Calculated properties

Task: estimate the r2SCAN+rVV10 result for the etch step PF3(g) → F (on 1 Si) + PF2 (on 1 N and 1 Si) (PF3 breaking its P-F bond) on clean (0001) face of beta-Si3N4 (cell area 1.50 nm²) (remark: not checked against measurements; the adsorbed state is a chemically bound adduct; the path starts from an adduct; the surface is metastable, as it has a lower form).
Answer: reactant adsorption energy (negative if bound) -1.74 eV

Q: What does RPBE//r2SCAN+rVV10 give for the etch step (*O)SiF3 + NF3(g) → *ONF2 + SiF4(g) (NF3 breaking the last Si-O back bond; once the site has reacted with 1 HF) on a-SiO2 with 4.1 F atoms/nm² (surface Si with pre-reaction bonds to F of 1.56, 1.57 and 1.57 Å and to O of 1.61 Å, of which the 1.61 Å one breaks, lateral cell area 1.45 nm²) (remark: not checked against measurements; one patch of a glass that a learned potential made; one site of one small amorphous model; the surface is metastable, as it has a lower form)?
A: The reactant adsorption energy (negative if bound) is 0.12 eV, the reaction energy from separated reactants to separated products is -0.37 eV, the rxn energy (sep. reactants → sep. products, best site found) is -0.51 eV and the energy change on forming the adsorbed products from the separated reactants is 0.05 eV.

Task: estimate the r2SCAN+rVV10 result for the etch step (*Si)2(*SiF)SnF + HF(g) → (*Si)2SnF2 + *SiHF (HF breaking the Sn-Si dimer bond; Sn in place of the reacting Si atom) on F-terminated Si(100)-(2×1) (one F per dimer atom) (cell area 1.18 nm²) (remark: not checked against measurements).
Answer: reactant adsorption energy (negative if bound) -0.67 eV

Task: estimate the rev-vdW-DF2//r2SCAN+rVV10 result for the reaction GeH3C4H9(g) → GeH2C4H9* + H* (dissociative adsorption) at neighbouring atoms of two dimers in one row (bare Ge and bare Ge) on clean Ge(001)-(2×1) (2.56 nm² supercell) (remark: not checked against measurements).
Answer: adsorption energy before reaction (negative if bound) -0.59 eV